With r2SCAN, we obtain for monoclinic VCu (P2_1/m, monoclinic) a median-to-maximum ratio of the plasma frequencies along the three principal axes of 0.85, a fraction of incident solar radiation absorbed by a flat surface of 40 %, a visible light transmittance of a film 10 nm thick of 15 %, a −ε1/ε2 at 633 nm of 0.00, a reflectance R at λ = 633 nm of 60 % and a difference in reflectivity between polarization directions at a wavelength of 633 nm of 10 points. With Boltzmann equation in r2SCAN, we obtain for HfMoSb4 (Cm) (remark: without scattering by electrons) a max-to-min anisotropy ratio of the phonon thermal conductivity at room temperature from r²SCAN BTE calculations of 1.15, a worst-direction phonon thermal conductivity kph at room temperature (Boltzmann transport, r2SCAN) of 6.84 W m-1 K-1, an average κL at room temperature (BTE, r2SCAN) of 7.40 W m-1 K-1 and an average lattice thermal conductivity at room temperature for a grain size of 20 nm (r2SCAN) of 2.6 W m-1 K-1. Calculations on Mg3ZnO4 (Cm) with r2SCAN+rVV10 yield a magnetic moment of 0.00 μB/atom. Calculations on tetragonal copper tantalum selenide (Cu3TaSe4) (I-42m, tetragonal) with r2SCAN+rVV10 yield a modulus of rigidity of 17 GPa and a Young's modulus E of 48 GPa. With r2SCAN, from the optical spectrum, we obtain for monoclinic Ta4BS5 (C2/m, monoclinic) a free-carrier plasma frequency ωp of 2.52 eV. With PBEsol, with the gap widened to HSE06's, we obtain for rhombohedral SnP2Se6 (R3, rhombohedral) an ε∞ (scissor-corrected to the HSE06 gap) of 8.4 and a static relative permittivity εr with the bandgap opened to match HSE06 of 12.7. Calculations on monoclinic calcium tellurite (CaTeO3) (P2_1, monoclinic) with HSE06 yield a computed smallest direct gap of 4.13 eV. Calculations on rhombohedral ordered ScSe0.2S0.8 (R-3m, rhombohedral) with r2SCAN yield a relative spread of the superconducting gap over the Fermi surface (r2SCAN, with any SOC correction) of 46 %, a clean-limit London penetration depth (r2SCAN, with any spin-orbit correction) of 54 nm, a r2SCAN superconducting coherence length in the clean limit, including any spin-orbit correction of 49 nm, a r2SCAN λ⟨ω²⟩ with spin-orbit correction where applied of 317 meV² and an α²F-weighted log-average phonon energy from r2SCAN, including any correction for SOC of 16.5 meV. Calculations on triclinic Ge2Te3 (P-1, triclinic) with r2SCAN+rVV10 yield a magnetic moment of 0.00 μB/atom. Calculations on the (1 0 0) facet of tetragonal TaMn3Ni12 (P4/mmm, tetragonal) with r2SCAN yield a surface energy γ of 2.54 J/m². Calculations on monoclinic NbMo4 (C2/m, monoclinic) with G0W0 from r2SCAN yield a τe at 2 eV (G₀W₀) of 14.6 fs, a single-shot GW inelastic MFP of excited electrons at 2 eV of 6.0 nm, a single-shot GW inelastic MFP of excited electrons at 5 eV of 1.3 nm, a G0W0 hole lifetime at 2 eV of 10.9 fs and a hot-hole inelastic mean free path λh at 2 eV from one-shot GW of 4.6 nm. With Meep, on r2SCAN+U, we obtain for Ni3Se4O10Cl2 (C2/m) (gap: own, wavelength: 193, period: 100, width: 30, height: 150) a wire-grid polarization extinction ratio (PER) at 193 nm of 23.4 dB and a WGP transmittance T at λ = 193 nm of 34 %. Calculations on orthorhombic VW2B4 (Immm, orthorhombic) with r2SCAN yield a magnetic moment of 0.00 μB/atom. With Boltzmann equation in r2SCAN+U, we obtain for rhombohedral MnZrO3 (R-3, rhombohedral) (temperature: 300) (remark: without scattering by spins) a κl,avg (300 K, phonon BTE, r2SCAN+U) of 6.50 W m-1 K-1, a lattice thermal conductivity along the least conductive direction at room temperature (r2SCAN+U) of 5.83 W m-1 K-1 and a r2SCAN+U anisotropy ratio (max/min) of the lattice thermal conductivity at room temperature of 1.17. Calculations on the (0 1 0) facet of monoclinic MgTeO4 (P2/c, monoclinic) with r2SCAN yield a surface energy γ of 0.95 J/m². With r2SCAN with the coupling to phonons, we obtain for rhombohedral Ca3Tl4 (R-3, rhombohedral) a r2SCAN Sommerfeld coefficient of 12.65 mJ/(mol K²).